DFT results

At the r²SCAN level, Ac2Au3Zn (#69) shows an E_form of -0.84 eV per atom.
According to r²SCAN, Zr2SnC MAX phase(10-10) surface has a surface energy γ of 1.58 J/m2.
At the the study of a defect in DD-RSH-CAM (with r²SCAN+rVV10's lattice and size correction) level, a Cu atom occupying a Zn lattice site in ordered ZnTe0.75Se0.25 (#215) shows a DD-RSH-CAM acceptor transition level of the defect relative to the valence band maximum of 0.90 eV and a depth of the deepest CTL from the closest band edge (DD-RSH-CAM functional) of 0.90 eV.
At the r²SCAN level, Ag2GaBO4 (#82) shows a magnetization M of 0.00 μB/atom.
At the r²SCAN level, brownmillerite Ca2MnAlO5(011) surface shows a surface energy γ of 1.43 J/m2.
According to r²SCAN, Li16Tl15Zn16AuS32 (P1) has a calculated bandgap of 2.19 eV.
At the r²SCAN level, Fe6Ga(01-15) surface (#166) shows a surface energy γ of 2.23 J/m2.
At the r²SCAN level, CuAg3In (Pnma) shows a bulk modulus of 97 GPa.
At the r²SCAN+rVV10 level, Cu2GeTe3 (#44) shows an E_form of -0.10 eV per atom. In experiments on Cu2GeTe3 (phase not stated), the formation enthalpy is -92 kJ/mol (298 K, EMF).
At the r²SCAN+D4 level, V2O2(OH)3(010) surface (#8) shows a surface energy γ of 1.41 J/m2.
At the r²SCAN level, Ba8Sr23RuO32 (#47) shows a shear modulus G of 49 GPa and a tensile modulus of 123 GPa.
At the r²SCAN level, LiIrO3 (Pmma) shows a calculated bandgap of 0.00 eV.
According to r²SCAN, LiSmO2 (P21/c) (remark: 4f moments left out) has a magnetization M of 0.00 μB/atom.
At the r²SCAN+rVV10 level, Ga2SnBr6 (#146) shows an atomic volume of 32.4 Å^3/atom.
According to r²SCAN, NbV3C2 (#74) has a particle elongation (Gibbs–Wulff construction) of 1.06, a flatness of the Wulff polyhedron of 1.07, a Wulff area ratio A_{hkl}/A_total for the dominant form of 27 %, an average surface energy γ_avg of the Wulff particle of 2.81 J/m2, an E_f of a 5 nm nanoparticle of -0.216 eV per atom and a sphericity of the equilibrium crystal shape of 0.96.
According to HSE06, as a correction to r²SCAN+rVV10, the (021) surface of ScV3O9 (P21/m) (remark: about 0.4 eV less on a face of like energy; the crystal distorts in a learned potential) has a HSE06 ionization potential of 8.69 eV and a HSE06 electron affinity of the most stable surface of 6.76 eV.
According to r²SCAN+rVV10, CaZn2Se3 (Cc) has an E_form of -1.17 eV per atom.
At the BEEF-vdW, on RPBE's structures level, the (001) surface of NiAs2 (Pbca) shows a BEEF-vdW hydrogen adsorption energy E_ads of 0.26 eV, a BEEF-vdW sulfur adsorption energy E_ads of 0.11 eV and a BEEF-vdW adsorption energy difference (H minus S) of 0.14 eV.
At the r²SCAN level, Hf4MnN2 (Cmcm) shows a shear modulus G of 124 GPa and a tensile modulus of 301 GPa.
According to r²SCAN, a C interstitial defect in Ti3Pd4 (#139) has a binding energy for single-C insertion of 0.43 eV, a partial atomic volume of a single added C atom of 8.0 Å³ and a net spin moment change of the simulation cell after inserting one carbon atom of 0.00 Bohr magnetons.
At the r²SCAN level, Tb3NbO7 (#63) shows an atomic volume of 13.2 Å^3/atom.
At the r²SCAN level, TbTh3 (Pm-3m) shows a bulk modulus of 51 GPa.
According to HSE06, LiScS2 (R-3m) has a magnetization M of 0.00 μB/atom.
According to r²SCAN, HfSnTe4 (#36) has a magnitude of the exchange splitting of the conduction band edge of 0.00 eV, an interband spacing to the next-higher band at the electron band edge of 0.00 eV, a smallest separation ΔE_min to the next band for near-edge hole states of 0.37 eV, a m_h* along the lightest direction of 0.21 m_e, a largest principal effective mass of holes of 0.83 m_e and an abs(E_v↑ − E_v↓) of 0.00 eV.
At the r²SCAN level, a Mg interstitial defect in WC-type VN (remark: with a doubt in its output) shows a binding energy for single-Mg insertion of -9.92 eV.
At the r²SCAN+rVV10 level, Ba5Co5O14 (#164) (remark: the magnetic order is undecided) shows a largest atomic magnetic moment of 2.78 Bohr magnetons, a saturation magnetisation μ_0M_s of 0.40 T and a ferromagnetic stabilization energy relative to the lowest competing magnetic order of 1 meV per magnetic atom.
At the HSE06 level, Y4InN3 (#194) shows a calculated bandgap of 0.00 eV.
According to r²SCAN, the (010) surface of InGa2P3 (Cc) has a surface energy γ of 0.82 J/m2.
According to r²SCAN, Co16GeSi15 (Fm-3m) has a bulk modulus of 219 GPa.
At the r²SCAN+rVV10 level, AgZn2GaSe4 (I-42m) shows a lowest E_f (antisite pair) of 0.33 eV.
According to r²SCAN, Ca7AlIr16O48 (Cm) (remark: the magnetic order is undecided) has a magnetization M of 0.01 μB/atom.
According to r²SCAN, Ba2Sr2As2O (I4/mmm) has an E_form of -1.88 eV per atom.